Computed values

According to r2SCAN+rVV10, CsCuO (Cmcm) has a ρ_calc of 4.67 g cm⁻³, an E_compound − E_competing phases of -48 meV/atom and a cohesive energy (E_coh) of 3.68 eV atom⁻¹. At the r2SCAN level, Zr2InN MAX phase shows a ρ_calc of 7.39 g cm⁻³, a cohesive energy (E_coh) of 5.86 eV atom⁻¹ and a Fermi-level density of states of 0.393 per eV per atom. Experiment gives it a density of 7.53 g/cm³ (hexagonal, X-ray density). At the r2SCAN level, Ca3GaAs3 (Pnma) shows a ρ_calc of 4.01 g cm⁻³, an E_compound − E_competing phases of -22 meV/atom and a cohesive energy (E_coh) of 3.73 eV atom⁻¹. Experimentally, Ca3GaAs3 (Pnma) has a density of 4.02 g/cm³ (orthorhombic, calculated from X-ray cell). At the r2SCAN+rVV10 level, LiSCN (C2/m) shows a ρ_calc of 1.59 g cm⁻³, an E_compound − E_competing phases of 139 meV/atom and a cohesive energy (E_coh) of 4.74 eV atom⁻¹. According to r2SCAN, HfTiSn (P63/mmc) has a ρ_calc of 9.50 g cm⁻³, an E_compound − E_competing phases of 156 meV/atom, a cohesive energy (E_coh) of 5.05 eV atom⁻¹ and a Fermi-level density of states of 0.19 per eV per atom. According to r2SCAN+rVV10, ordered SiI0.5Br0.5 (P3m1) has a ρ_calc of 3.78 g cm⁻³, an E_compound − E_competing phases of 86 meV/atom and a cohesive energy (E_coh) of 3.46 eV atom⁻¹. At the r2SCAN level, cesium lanthanum double tungstate (I-4) shows a ρ_calc of 6.49 g cm⁻³, an E_compound − E_competing phases of 91 meV/atom and a cohesive energy (E_coh) of 6.28 eV atom⁻¹. According to r2SCAN, Cd2Ta2O6Se (Fd-3m) has a ρ_calc of 8.08 g cm⁻³, an E_compound − E_competing phases of 122 meV/atom and a cohesive energy (E_coh) of 5.69 eV atom⁻¹. At the r2SCAN+rVV10 level, ThZrN2I2 (Pmmn) shows a ρ_calc of 6.60 g cm⁻³, an E_compound − E_competing phases of 25 meV/atom and a cohesive energy (E_coh) of 5.94 eV atom⁻¹. At the r2SCAN level, AlTiO3(OH) (Pm) shows a ρ_calc of 3.85 g cm⁻³, an E_compound − E_competing phases of 38 meV/atom and a cohesive energy (E_coh) of 5.95 eV atom⁻¹. According to rev-vdW-DF2, CaBi2Br2 (R-3m) has a ρ_calc of 5.69 g cm⁻³ and an E_compound − E_competing phases of 62 meV/atom. At the r2SCAN+rVV10 level, cadmium bromide (Pnnm) shows a ρ_calc of 5.27 g cm⁻³, an E_compound − E_competing phases of 45 meV/atom and a cohesive energy (E_coh) of 2.43 eV atom⁻¹. Experiment gives CdBr2 (R-3m) a density of 5192 kg/m³, or 5.192 g/cm³ (298 K) and a cohesive energy of 2.27 eV per atom. According to r2SCAN+D4, WSb2O6 (Fmm2) has a ρ_calc of 6.94 g cm⁻³ and an E_compound − E_competing phases of 16 meV/atom. Experiment gives WSb2O6 (tungstibite, P21212) a density of 6.9 g/cm³ (single crystal). According to PBEsol, Ho2MgTiO6 (P21/m) has a ρ_calc of 7.48 g cm⁻³. At the r2SCAN+rVV10 level, NbC2O4 (Cm) shows a ρ_calc of 2.94 g cm⁻³, an E_compound − E_competing phases of 283 meV/atom and a cohesive energy (E_coh) of 6.43 eV atom⁻¹. At the r2SCAN+rVV10 level, RbK2CuS2 (C2/c) shows a ρ_calc of 2.60 g cm⁻³, an E_compound − E_competing phases of 0 meV/atom and a cohesive energy (E_coh) of 3.23 eV atom⁻¹. At the r2SCAN level, Li2MgPdO3 (Pmmn) shows a ρ_calc of 4.47 g cm⁻³, an E_compound − E_competing phases of 29 meV/atom and a cohesive energy (E_coh) of 4.39 eV atom⁻¹. According to r2SCAN+rVV10, CsCuZrSe3 (Cmcm) has a ρ_calc of 5.51 g cm⁻³, an E_compound − E_competing phases of -89 meV/atom and a cohesive energy (E_coh) of 4.52 eV atom⁻¹. According to r2SCAN, MgNiPdSn2 (P3m1) has a ρ_calc of 7.65 g cm⁻³, an E_compound − E_competing phases of 46 meV/atom, a cohesive energy (E_coh) of 3.77 eV atom⁻¹ and a Fermi-level density of states of 0.21 per eV per atom. According to r2SCAN+rVV10, LiBaLuO3 (Cmcm) has a ρ_calc of 7.31 g cm⁻³, an E_compound − E_competing phases of -22 meV/atom and a cohesive energy (E_coh) of 5.96 eV atom⁻¹. At the r2SCAN+rVV10 level, titanium dioxide-II shows a ρ_calc of 4.35 g cm⁻³ and a cohesive energy (E_coh) of 6.92 eV atom⁻¹. Experiment gives it a density of 4350 kg/m³ (α-PbO2 type, orthorhombic, theoretical (X-ray) density). Experiment gives TiO2 (phase not stated) a cohesive energy of 6.45 eV per atom (heats of formation). At the r2SCAN level, ScHfIr2 (Fm-3m) shows a ρ_calc of 14.79 g cm⁻³, an E_compound − E_competing phases of 43 meV/atom, a cohesive energy (E_coh) of 7.20 eV atom⁻¹ and a Fermi-level density of states of 0.78 per eV per atom. According to r2SCAN, Li2Ag2Sn (R-3m) has a ρ_calc of 6.55 g cm⁻³, an E_compound − E_competing phases of 36 meV/atom, a cohesive energy (E_coh) of 2.69 eV atom⁻¹ and a Fermi-level density of states of 0.24 per eV per atom. At the r2SCAN+rVV10 level, KScOF2 (P4/mmm) shows a ρ_calc of 3.28 g cm⁻³, an E_compound − E_competing phases of 104 meV/atom and a cohesive energy (E_coh) of 5.55 eV atom⁻¹. At the r2SCAN level, ThCu2Bi2 (P-3m1) shows a ρ_calc of 10.20 g cm⁻³, an E_compound − E_competing phases of 201 meV/atom, a cohesive energy (E_coh) of 3.86 eV atom⁻¹ and a Fermi-level density of states of 0.314 per eV per atom. According to r2SCAN, NaFe2Al6Si3 (P6/mmm) has a ρ_calc of 3.30 g cm⁻³, an E_compound − E_competing phases of 10 meV/atom, a cohesive energy (E_coh) of 4.02 eV atom⁻¹ and a Fermi-level density of states of 0.18 per eV per atom. According to PBEsol, lithium hexafluorogallate (C2/m) has a ρ_calc of 3.33 g cm⁻³. At the r2SCAN level, olivine NaYGeO4 shows a ρ_calc of 4.27 g cm⁻³, an E_compound − E_competing phases of -39 meV/atom and a cohesive energy (E_coh) of 5.61 eV atom⁻¹. Experimentally, NaYGeO4 (γ-Ca2SiO4 type, Pna21) has a density of 4.15 g/cm³ (single crystal, X-ray density, X-ray diffraction). At the r2SCAN level, CaTc2Si2 (I4/mmm) shows a ρ_calc of 5.58 g cm⁻³, an E_compound − E_competing phases of 26 meV/atom, a cohesive energy (E_coh) of 5.28 eV atom⁻¹ and a Fermi-level density of states of 0.50 per eV per atom. At the r2SCAN level, TbNi2P2 (I4/mmm) shows a ρ_calc of 8.06 g cm⁻³, an E_compound − E_competing phases of -15 meV/atom and a Fermi-level density of states of 0.30 per eV per atom. According to r2SCAN+rVV10, CaMgCu (Pnma) has a ρ_calc of 3.16 g cm⁻³, an E_compound − E_competing phases of 25 meV/atom, a cohesive energy (E_coh) of 2.81 eV atom⁻¹ and a Fermi-level density of states of 0.49 per eV per atom. According to r2SCAN+rVV10, KGeBr2F (P21/m) has a ρ_calc of 3.16 g cm⁻³, an E_compound − E_competing phases of 69 meV/atom and a cohesive energy (E_coh) of 3.39 eV atom⁻¹.